gallium arsenide in F-43m, Au dopant on the Ga sublattice at the As-core Lomer dislocation (pure edge), Burgers vector 1/2⟨110⟩, line along ⟨110⟩, glide plane (001), core structure: 5/7 ring, one defect per 16.0 Å of line | DFT-r2SCAN (remark: the crystal between the cell's cores is strongly sheared) | distance from Au to its nearest atom (at the core, charge -2): 2.56 Å | Löwdin charge of Au (at the core, charge -2): 0.58 e | distance of its best site from the core's centre (charge -2): 3.1 Å | excess Voronoi volume of its best site in the clean core (charge -2): 18.9 %